Simulation summary

Crystal & Case & Functional & Remark & Average F–Hf ICOHP of added F bonded to 2 Hf [eV] & ICOBI-derived mean bond order of F–Hf bonds formed by added F having 2 Hf in the first coordination shell \\
\hline
a rearranged form of bare monoclinic HfO2(001), after replacing 0.9 O per nm² by 2 F each & 1.05 nm² cell & r2SCAN+rVV10 & a rebuilt layer, which a real surface needn't reach; from a provisional projection & -3.80 & 0.39 \\